First-principles data

AgInSeS [C2, monoclinic] / r2SCAN+rVV10 / calculated bandgap 0.7 eV
Cd4SiS4Cl4 [F-43m, cubic] / HSE06 / calculated bandgap 2.1 eV
RuVO2F6 [C2, monoclinic] / HSE06 / calculated bandgap 2.2 eV
InHf3S6 [C2/m] / r2SCAN+rVV10 / calculated bandgap 0.0 eV